With HSE06, we obtain for V5Os (space group Cmmm) a formation energy per atom of -0.4 eV per atom. Calculations on L12-ordered AgCu3 with r2SCAN yield a density of 9.575 g cm⁻³, an average nearest-neighbor distance ⟨dNN⟩ of 2.635 angstrom, a lattice parameter a of 3.727 angstrom and an average Ag-site bond length (12 nearest neighbors) of 2.635 angstrom.